{"formula": "InGa₃PSb₂As", "sg": "Pmm2", "xc": "r2SCAN+D3(BJ)", "InGa₃PAs₃–InGa₃PSb₃ mixing energy (Pmm2 endmembers as reference) [meV atom⁻¹]": 35.38}